Relaxed structures from a DFT study of a C vacancy near the interface of SiO2 on the polar faces of 4H-SiC (model 3)

They can include metastable forms and reference structures, such as a clean host or a free molecule. Learned potentials proposed many of the starting structures, and made any amorphous part.

A periodic cell (C181H16O124Si238, charge +1, net moment 1 μB), relaxed in HSE06:
559
Lattice="10.6704 11.089 0 -11.524 11.089 0 -0.2774 0.1456 26.3739" pbc="T T T"
C 4.108 4.499 0.616
C 3.263 7.488 0.6
C 3.679 15.595 0.602
C 2.829 18.585 0.59
C -0.981 3.011 0.745
C -5.603 9.657 0.685
C 5.466 9.655 0.684
C -0.409 11.152 0.75
C -3.505 11.887 0.678
C 7.58 11.912 0.678
C -6.508 12.621 0.711
C 4.583 12.627 0.694
C 1.513 13.28 0.748
C -1.411 14.115 0.738
C -4.403 14.863 0.689
C 6.695 14.879 0.665
C 0.02 0.057 0.759
C 1.944 2.186 0.76
C 1.143 5.222 0.757
C -1.811 5.973 0.794
C -4.799 6.724 0.762
C 6.297 6.72 0.781
C 0.321 8.176 0.796
C -2.597 8.984 0.815
C -8.7 10.418 0.841
C 2.38 10.418 0.822
C 0.711 16.319 0.752
C -2.25 17.08 0.816
C -0.121 19.271 0.802
C 8.445 9.028 0.928
Si -7.821 13.844 1.246
Si 3.267 13.854 1.231
Si 0.714 3.499 1.346
Si -2.261 4.25 1.319
Si 2.855 5.743 1.274
Si -3.08 7.211 1.349
Si 4.996 7.948 1.305
Si -6.1 7.953 1.302
Si -6.922 10.891 1.29
Si 4.143 10.897 1.26
Si 9.326 12.35 1.275
Si -1.769 12.363 1.28
Si -4.799 13.122 1.317
Si 6.289 13.156 1.289
Si 0.285 14.594 1.342
Si -2.692 15.343 1.332
Si -5.69 16.074 1.313
Si 5.406 16.087 1.297
Si 2.425 16.839 1.265
Si -0.116 6.46 1.372
Si 2.014 8.663 1.374
Si -0.882 9.451 1.408
Si -3.932 10.189 1.368
Si 7.052 10.289 1.44
Si -0.546 17.551 1.379
Si -3.523 18.308 1.38
Si 1.586 19.754 1.379
Si -1.315 20.546 1.42
Si -9.91 11.637 1.63
Si 1.176 11.642 1.619
C 0.732 3.489 3.236
C -2.249 4.231 3.213
C 2.885 5.738 3.184
C -3.086 7.215 3.232
C -6.094 7.944 3.198
C 5.037 7.975 3.206
C -3.937 10.163 3.24
C -6.937 10.89 3.203
C 4.135 10.885 3.171
C 9.258 12.321 3.203
C -1.802 12.366 3.203
C -4.804 13.113 3.205
C 6.293 13.138 3.174
C -7.81 13.851 3.172
C 3.286 13.854 3.158
C 0.314 14.587 3.232
C -2.674 15.324 3.224
C -5.67 16.072 3.204
C 5.424 16.074 3.188
C 2.453 16.821 3.177
C -0.103 6.457 3.253
C 2.038 8.665 3.259
C -0.925 9.426 3.284
C -0.523 17.541 3.261
C -3.494 18.294 3.255
C 1.611 19.751 3.264
C -1.332 20.49 3.296
C -9.919 11.627 3.42
C 1.178 11.633 3.409
Si 5.844 11.408 3.717
Si 2.453 3.999 3.835
Si -3.528 5.475 3.834
Si 4.587 6.215 3.844
Si -4.379 8.433 3.848
Si -5.228 11.387 3.849
Si -3.091 13.594 3.842
Si 8 13.599 3.835
Si -6.095 14.342 3.826
Si 4.991 14.357 3.814
Si 2.024 15.094 3.827
Si 4.151 17.308 3.829
Si 0.304 1.78 3.918
Si -0.541 4.736 3.862
Si 1.604 6.945 3.873
Si -1.377 7.696 3.879
Si 6.752 8.353 3.924
Si -7.355 9.169 3.864
Si 3.734 9.173 3.861
Si 0.762 9.886 3.944
Si 8.967 10.613 3.946
Si -2.223 10.652 3.873
Si -8.184 12.138 3.892
Si 2.901 12.149 3.881
Si -0.125 12.882 3.907
Si -0.961 15.819 3.868
Si -3.953 16.542 3.856
Si 1.185 18.029 3.876
Si -1.782 18.764 3.901
Si 0.359 20.969 3.961
C 5.904 11.351 5.648
C 2.46 3.998 5.733
C -3.521 5.472 5.727
C 4.587 6.215 5.732
C -4.378 8.426 5.739
C 3.739 9.167 5.748
C -5.225 11.381 5.74
C -3.088 13.597 5.737
C 8.013 13.597 5.724
C -6.084 14.343 5.722
C 5.015 14.338 5.706
C 2.035 15.086 5.728
C -3.946 16.557 5.742
C 4.159 17.302 5.724
C 0.318 1.783 5.788
C -0.527 4.737 5.751
C 1.61 6.949 5.761
C -1.379 7.693 5.766
C 6.726 8.412 5.771
C -7.358 9.171 5.756
C 0.76 9.899 5.814
C -2.23 10.645 5.762
C 8.882 10.636 5.791
C -8.197 12.132 5.774
C 2.908 12.131 5.76
C -0.106 12.874 5.784
C -0.952 15.824 5.757
C 1.186 18.036 5.765
C -1.799 18.776 5.781
C 0.338 20.984 5.826
Si 6.302 13.099 6.314
Si 5.439 16.069 6.343
Si 0.756 3.515 6.386
Si -2.234 4.244 6.352
Si 2.883 5.718 6.377
Si -0.098 6.464 6.387
Si -3.091 7.199 6.364
Si -6.082 7.932 6.37
Si 5.001 7.928 6.383
Si 2.037 8.666 6.408
Si -0.956 9.413 6.41
Si -3.942 10.146 6.369
Si 7.161 10.14 6.37
Si -6.925 10.891 6.385
Si 4.181 10.885 6.351
Si -9.91 11.639 6.413
Si 1.186 11.638 6.401
Si -1.81 12.369 6.384
Si 9.289 12.382 6.393
Si -4.801 13.107 6.352
Si -7.784 13.86 6.372
Si 3.315 13.86 6.363
Si 0.333 14.598 6.386
Si -2.657 15.322 6.363
Si -5.66 16.066 6.357
Si 2.464 16.805 6.375
Si -0.514 17.543 6.398
Si -3.501 18.269 6.389
Si 1.621 19.751 6.417
Si -1.362 20.485 6.435
C -2.224 4.243 8.228
C -3.082 7.199 8.243
C 7.158 10.136 8.247
C 4.175 10.888 8.236
C -4.802 13.104 8.23
C 6.294 13.092 8.2
C -7.79 13.858 8.249
C 3.309 13.857 8.24
C -2.649 15.332 8.239
C -5.661 16.07 8.236
C 5.437 16.068 8.224
C 0.763 3.51 8.27
C 2.884 5.721 8.263
C -0.088 6.472 8.273
C -6.086 7.929 8.255
C 5.01 7.929 8.259
C 2.038 8.671 8.292
C -0.95 9.416 8.297
C -3.939 10.136 8.253
C -6.933 10.888 8.262
C -9.917 11.64 8.299
C 1.183 11.64 8.29
C -1.805 12.365 8.255
C 9.291 12.365 8.257
C 0.338 14.598 8.271
C 2.459 16.809 8.262
C -0.513 17.559 8.281
C -3.506 18.285 8.258
C 1.612 19.759 8.3
C -1.374 20.502 8.311
Si -4.366 14.837 8.835
Si 6.73 14.834 8.817
Si 2.043 2.28 8.92
Si -0.948 3.002 8.872
Si 4.153 4.485 8.889
Si 1.181 5.237 8.911
Si -1.797 5.977 8.874
Si -4.786 6.707 8.861
Si 6.309 6.706 8.87
Si 3.305 7.434 8.923
Si 0.331 8.194 8.942
Si -2.652 8.911 8.916
Si -5.65 9.653 8.882
Si 5.446 9.654 8.879
Si -8.635 10.398 8.919
Si 2.464 10.399 8.904
Si -0.532 11.142 8.927
Si 10.566 11.144 8.935
Si -3.513 11.866 8.859
Si 7.582 11.867 8.855
Si -6.519 12.621 8.871
Si 4.579 12.62 8.855
Si 1.617 13.368 8.915
Si -1.374 14.086 8.874
Si 3.728 15.573 8.882
Si 0.759 16.322 8.914
Si -2.218 17.06 8.887
Si 2.884 18.522 8.922
Si -3.078 19.999 8.924
Si -0.09 19.277 8.954
C -0.947 2.989 10.744
C -3.935 3.748 10.678
C -4.777 6.711 10.734
C -3.519 11.855 10.727
C 7.577 11.854 10.721
C 4.569 12.62 10.736
C -1.373 14.078 10.748
C -4.36 14.841 10.694
C -5.205 17.801 10.741
C -0.113 0.063 10.837
C 4.146 4.487 10.777
C 1.178 5.24 10.805
C -1.777 5.981 10.754
C 3.3 7.43 10.826
C -2.64 8.901 10.826
C -5.653 9.647 10.763
C 5.444 9.647 10.759
C -8.64 10.404 10.808
C 2.46 10.405 10.796
C -0.538 11.152 10.833
C -6.529 12.621 10.75
C -9.477 13.376 10.822
C 1.621 13.376 10.818
C 3.719 15.574 10.77
C 0.752 16.329 10.808
C -2.202 17.07 10.765
C 2.874 18.519 10.827
C -3.067 19.991 10.829
C 0.339 8.209 10.857
C -0.087 19.296 10.866
Si -2.217 4.244 11.295
Si -5.222 4.982 11.29
Si -4.8 13.107 11.275
Si 6.295 13.107 11.266
Si -2.641 15.332 11.306
Si -5.649 16.072 11.3
Si 0.74 3.515 11.405
Si -3.072 7.155 11.427
Si -6.071 7.915 11.383
Si 5.024 7.916 11.384
Si -3.941 10.135 11.38
Si 7.155 10.136 11.38
Si -6.923 10.889 11.388
Si 4.174 10.891 11.381
Si -9.915 11.648 11.435
Si 1.182 11.647 11.429
Si -1.856 12.379 11.422
Si 9.24 12.381 11.42
Si 0.314 14.604 11.406
Si -3.499 18.244 11.434
Si 2.873 5.701 11.473
Si -0.085 6.478 11.456
Si -9.043 8.696 11.492
Si 2.052 8.698 11.485
Si -0.947 9.437 11.509
Si -7.761 13.866 11.466
Si 3.337 13.865 11.459
Si 2.448 16.789 11.471
Si -0.51 17.565 11.464
Si -1.373 20.526 11.514
C -2.188 4.257 13.113
C -5.239 4.989 13.101
C -4.806 13.088 13.081
C 6.29 13.088 13.072
C -2.613 15.346 13.125
C -5.667 16.08 13.112
C 0.709 3.524 13.281
C -3.067 7.107 13.348
C -6.065 7.882 13.253
C 5.03 7.883 13.254
C -3.954 10.111 13.252
C 7.142 10.112 13.25
C -6.902 10.886 13.269
C 4.194 10.888 13.261
C -9.916 11.683 13.314
C 1.182 11.683 13.309
C -1.912 12.394 13.344
C 9.183 12.395 13.341
C 0.284 14.613 13.283
C 2.866 5.681 13.429
C -0.06 6.492 13.372
C -9.011 8.727 13.423
C 2.084 8.729 13.416
C -7.726 13.875 13.441
C 3.372 13.874 13.435
C 2.44 16.769 13.426
C -0.486 17.581 13.379
C -3.495 18.197 13.355
C -0.94 9.464 13.466
C -1.367 20.554 13.47
Si 0.239 1.802 13.83
Si -2.815 2.659 13.838
Si -4.353 8.352 13.829
Si 6.742 8.354 13.832
Si -5.195 11.425 13.765
Si 5.901 11.427 13.759
Si -0.186 12.89 13.831
Si -3.241 13.747 13.847
Si 4.209 17.229 13.849
Si -0.585 4.766 13.875
Si -3.56 5.266 13.859
Si 4.635 6.142 13.858
Si 3.859 9.167 13.95
Si -8.161 12.117 13.91
Si 2.936 12.116 13.906
Si -5.873 14.393 13.875
Si 5.225 14.393 13.867
Si -1.009 15.855 13.886
Si -3.986 16.355 13.868
Si 2.389 3.918 14.031
Si 1.651 7.004 14.027
Si -1.382 7.687 14.001
Si -7.235 9.164 13.955
Si -2.317 10.665 13.988
Si 8.778 10.666 13.987
Si 1.965 15.006 14.028
Si 1.227 18.091 14.03
Si -1.808 18.777 14.007
Si -10.286 10 14.061
Si 0.809 10 14.057
C -3.934 3.733 15.079
C -4.361 14.822 15.088
O 0.087 1.876 15.439
O -5.062 11.651 15.379
O 6.032 11.658 15.371
O -0.335 12.968 15.44
O -0.896 4.838 15.503
O -6.238 5.934 15.457
O 4.86 5.938 15.467
H -1.402 7.657 15.482
O -4.38 8.249 15.451
O 6.708 8.255 15.455
O -8.101 11.938 15.531
O 2.997 11.932 15.527
O -1.315 15.932 15.515
H -1.828 18.749 15.488
O -6.855 9.141 15.582
O 4.234 9.151 15.577
O -2.633 10.681 15.621
O 8.459 10.685 15.619
O 2.046 3.64 15.658
O 1.768 7.212 15.662
O -10.081 10.254 15.703
O 1.014 10.255 15.699
O 1.626 14.729 15.657
O 1.345 18.296 15.665
H -3.931 3.727 16.163
H -4.358 14.816 16.173
Si -3.978 11.102 16.444
Si 7.113 11.108 16.439
Si 1.008 2.657 16.504
Si -5.533 8.739 16.476
Si 5.553 8.75 16.474
Si 0.589 13.747 16.505
Si -9.127 11.268 16.585
Si 1.969 11.265 16.582
Si -0.588 4.893 17.088
Si 4.708 6.057 17.063
Si -1.005 15.984 17.101
Si 4.288 17.133 17.053
Si 1.858 6.769 17.217
Si 1.44 17.86 17.221
O -4.786 9.945 17.26
O 6.301 9.956 17.257
O -9.825 12.547 17.319
O 1.279 12.547 17.317
O 0 3.441 17.494
O 0.585 5.882 17.48
O 3.172 5.888 17.469
O -5.868 7.525 17.485
O 5.208 7.543 17.488
O -3.604 12.28 17.464
O 7.487 12.285 17.46
O -0.415 14.531 17.499
O 0.168 16.973 17.493
O 2.754 16.978 17.473
O -8.377 10.55 17.807
O 2.709 10.541 17.808
O 5.075 15.938 17.777
O -6.02 15.973 17.811
O -1.773 5.5 18.016
O -2.185 16.587 18.037
O 1.821 7.854 18.414
O 1.406 18.952 18.411
Si -3.918 12.762 18.952
Si 7.175 12.752 18.952
O -4.492 14.269 18.982
O 6.604 14.26 18.994
Si -5.787 15.205 19.209
Si 5.295 15.187 19.187
Si -1.475 6.273 19.437
O -0.586 7.645 19.429
Si -8.511 10.549 19.419
Si 2.572 10.54 19.421
Si -1.899 17.384 19.448
O -1.003 18.751 19.422
O -7.047 14.287 19.645
O 4.038 14.265 19.618
Si 0.911 8.22 19.715
O -4.987 11.779 19.683
O 6.104 11.769 19.681
Si 0.494 19.323 19.71
O -9.932 9.844 19.828
O 1.154 9.831 19.833
O -2.53 12.719 19.784
O 8.565 12.692 19.783
O -7.261 9.635 19.917
O 3.825 9.63 19.921
O -2.924 6.691 19.995
O -3.35 17.821 19.986
O -8.455 12.047 20.052
O 2.625 12.037 20.056
O -5.112 5.221 20.314
O -0.696 5.171 20.352
O -5.496 16.308 20.353
O -1.141 16.303 20.401
O -5.224 7.871 20.51
O 5.862 7.871 20.516
Si 3.41 13.278 20.75
Si -4.327 6.555 20.77
Si -7.674 13.282 20.76
Si -4.736 17.666 20.786
Si -6.317 8.946 21.033
Si 4.769 8.945 21.038
O 1.364 7.628 21.166
O 0.941 18.732 21.162
Si -5.243 11.699 21.29
Si 5.844 11.698 21.288
Si -2.477 12.794 21.39
Si 8.617 12.775 21.387
O -5.504 10.167 21.74
O 5.58 10.169 21.745
O -6.5 12.632 21.667
O 4.588 12.635 21.658
O 2.495 14.157 21.744
O -1.663 3.174 21.83
Si -0.74 4.492 21.813
O -8.596 14.147 21.76
O -2.104 14.284 21.843
Si -1.178 15.6 21.851
O -7.282 8.15 22.047
O -1.418 11.75 22.007
O 9.665 11.727 22.02
O -3.928 12.344 21.978
O 7.162 12.34 21.977
O 2.801 5.71 22.1
O 3.806 8.15 22.055
O 2.364 16.807 22.098
O -3.989 6.368 22.347
Si 2.469 7.285 22.297
Si 2.045 18.385 22.293
O 0.7 4.154 22.431
O 0.269 15.247 22.442
O -4.37 17.525 22.363
Si 2.298 4.263 22.621
Si 1.869 15.358 22.616
O -1.453 5.556 22.776
O -1.875 16.641 22.856
O -2.34 9.625 23.27
Si -2.848 5.987 23.412
O 8.725 9.653 23.354
Si -1.609 11.06 23.445
Si 9.48 11.078 23.475
Si -3.268 17.123 23.461
O 2.02 7.593 23.864
O 1.59 18.709 23.855
O -11.242 11.051 24.134
O -0.141 11.05 24.116
O 2.696 4.199 24.209
O 2.278 15.288 24.2
O -2.467 7.266 24.303
Si -3.04 8.74 24.428
O -2.864 18.396 24.367
O -3.322 4.889 24.472
O 6.419 8.605 24.535
O -4.646 8.658 24.534
Si 8.023 8.756 24.496
O -2.518 11.898 24.474
O 8.586 11.95 24.493
O -3.813 16.059 24.52
O -6.267 15.196 24.632
O 4.844 15.253 24.607
O -7.143 9.127 24.7
O 3.941 9.116 24.71
O -5.169 11.139 24.69
O 5.949 11.096 24.68
O -4.349 13.549 24.678
O 6.658 13.513 24.678
O 4.077 6.403 24.782
O 3.637 17.511 24.77
Si -7.938 7.749 25.05
Si 3.903 4.819 25.116
Si 3.162 7.726 25.056
Si 3.477 15.928 25.104
Si -5.722 9.698 25.202
Si 5.369 9.673 25.199
Si -3.944 12.097 25.198
Si 7.139 12.087 25.197
Si -4.779 14.982 25.208
Si 6.318 14.98 25.184
Si -10.71 11.492 25.579
Si 0.373 11.494 25.567
O 1.355 1.969 25.736
O 0.924 13.061 25.725
O -2.544 9.407 25.807
O -9.369 10.555 25.809
O 1.712 10.552 25.794
O 8.385 9.486 25.899
H -1.221 3.168 26.021
H 0.817 5.356 26.033
H -5.056 6.873 26.041
H -6.777 12.75 25.987
H 4.312 12.76 25.97
H -1.655 14.283 26.014
H 0.377 16.457 26.028
H -2.058 6.139 26.079
H 6.051 6.864 26.061
H 0.044 8.332 26.073
H -2.502 17.245 26.102
H -0.395 19.422 26.079
